DFT results

hcp Ru (10-12)[1-210] symmetric tilt grain boundary containing Y, Ru substitutional site, 1.3 Å off the boundary plane, 1 solute/0.69 nm² | r2SCAN (remark: this method missed its lab check) | segregation energy from a substitutional site in bulk Ru (negative if bound) -0.57 eV